{"formula": "hexagonal V₂GaC", "sg": "P6₃/mmc", "xc": "r2SCAN", "density [g/cm³]": 6.47, "energy relative to competing phases [meV per atom]": -59, "energy of cohesion [eV/atom]": 5.54, "D(EF) [per eV per atom]": 0.58, "observed": "density = 6.39 g/cm³ (theoretical density from lattice parameters)"}
{"formula": "rhombohedral YSnPSe", "sg": "R3m", "xc": "r2SCAN+rVV10", "density [g/cm³]": 5.21, "energy of cohesion [eV/atom]": 4.69, "D(EF) [per eV per atom]": 0.033}
{"formula": "VOBr", "sg": "P4/mmm", "xc": "r2SCAN+rVV10", "density [g/cm³]": 4.67, "energy relative to competing phases [meV per atom]": 377, "energy of cohesion [eV/atom]": 4.73, "D(EF) [per eV per atom]": 0.54, "observed": "VOBr (Pmmn): density = 4.53 g/cm³ (X-ray density)"}
{"formula": "rhombohedral sodium metaborate", "sg": "R-3c", "xc": "r2SCAN", "density [g/cm³]": 2.54, "energy of cohesion [eV/atom]": 5.67, "observed": "density = 2464 kg/m³ (298 K)"}
{"formula": "MgZn2-type ThTc₂", "xc": "PBEsol", "density [g/cm³]": 12.63, "D(EF) [per eV per atom]": 0.81}
{"formula": "alumotantite (aluminum tantalate)", "xc": "r2SCAN+rVV10", "density [g/cm³]": 7.56, "energy relative to competing phases [meV per atom]": -34, "energy of cohesion [eV/atom]": 7.18, "observed": "density = 7.47 g/cm³ (alumotantite)"}
{"formula": "orthorhombic CsLaNb₂O₇", "sg": "Pmc2₁", "xc": "r2SCAN", "density [g/cm³]": 5.50, "energy relative to competing phases [meV per atom]": 2, "energy of cohesion [eV/atom]": 6.50}
{"formula": "trigonal HgIn", "sg": "P-3m1", "xc": "r2SCAN+rVV10", "density [g/cm³]": 10.48, "energy relative to competing phases [meV per atom]": 34, "energy of cohesion [eV/atom]": 1.69, "D(EF) [per eV per atom]": 0.35}
{"formula": "cubic Ac₄Pb₃", "sg": "I-43d", "xc": "r2SCAN+rVV10", "density [g/cm³]": 9.43, "energy relative to competing phases [meV per atom]": -36, "energy of cohesion [eV/atom]": 4.31, "D(EF) [per eV per atom]": 0.03}
{"formula": "Cu3TaPdTe4", "sg": "Cm", "xc": "r2SCAN", "density [g/cm³]": 7.53, "energy relative to competing phases [meV per atom]": 63, "energy of cohesion [eV/atom]": 3.91}
{"formula": "trigonal Ce₂ZrO₆", "sg": "P-3m1", "xc": "r2SCAN", "density [g/cm³]": 6.85, "energy relative to competing phases [meV per atom]": 46, "energy of cohesion [eV/atom]": 7.09}
{"formula": "orthorhombic PbSn₂Cl₆", "sg": "Pnma", "xc": "r2SCAN+rVV10", "density [g/cm³]": 4.68, "energy relative to competing phases [meV per atom]": 4, "energy of cohesion [eV/atom]": 3.29}
{"formula": "rhombohedral SrTl₂P₂", "sg": "R-3m", "xc": "r2SCAN", "density [g/cm³]": 6.64, "energy relative to competing phases [meV per atom]": 96, "energy of cohesion [eV/atom]": 3.02, "D(EF) [per eV per atom]": 0.02}
{"formula": "tetragonal Sr₂La₂P₃H", "sg": "P4/mmm", "xc": "HSE06", "density [g/cm³]": 4.16}
{"formula": "rhombohedral Na₄HgAs₂", "sg": "R-3m", "xc": "r2SCAN+rVV10", "density [g/cm³]": 3.80, "energy relative to competing phases [meV per atom]": -24, "energy of cohesion [eV/atom]": 2.12}
{"formula": "cubic K₂Na(BF₄)₃", "sg": "P2₁3", "xc": "r2SCAN+rVV10", "density [g/cm³]": 2.18, "energy relative to competing phases [meV per atom]": 47, "energy of cohesion [eV/atom]": 5.02}
{"formula": "Sc4NiPt3", "sg": "Im-3m", "xc": "r2SCAN", "density [g/cm³]": 9.90, "energy relative to competing phases [meV per atom]": 11, "energy of cohesion [eV/atom]": 5.83, "D(EF) [per eV per atom]": 0.57}
{"formula": "Mg2Zn3Ge4P9", "sg": "C2", "xc": "r2SCAN", "density [g/cm³]": 3.61, "energy relative to competing phases [meV per atom]": 68, "energy of cohesion [eV/atom]": 3.29, "D(EF) [per eV per atom]": 0.22}
{"formula": "ZrICl", "sg": "P-6m2", "xc": "vdW-DF-cx", "density [g/cm³]": 5.49, "energy relative to competing phases [meV per atom]": 70}
{"formula": "hexagonal NaHgZn₄", "sg": "P-6m2", "xc": "r2SCAN", "density [g/cm³]": 7.38, "energy relative to competing phases [meV per atom]": 101, "energy of cohesion [eV/atom]": 1.28, "D(EF) [per eV per atom]": 0.26}
{"formula": "hexagonal SrSmO(BO₃)", "sg": "P-6m2", "xc": "r2SCAN", "density [g/cm³]": 5.26}
{"formula": "trigonal SrLaCu₂Sb₂", "sg": "P-3m1", "xc": "r2SCAN", "density [g/cm³]": 6.48, "energy relative to competing phases [meV per atom]": 54, "energy of cohesion [eV/atom]": 3.98, "D(EF) [per eV per atom]": 0.38}
{"formula": "rhombohedral lithium hexafluoroarsenate", "sg": "R-3", "xc": "r2SCAN", "density [g/cm³]": 3.53, "energy relative to competing phases [meV per atom]": -133, "energy of cohesion [eV/atom]": 3.80}
{"formula": "hexagonal Ca₃Mg₃Pd₂Pt", "sg": "P-62m", "xc": "r2SCAN", "density [g/cm³]": 5.02, "energy relative to competing phases [meV per atom]": 7, "energy of cohesion [eV/atom]": 3.49, "D(EF) [per eV per atom]": 0.34}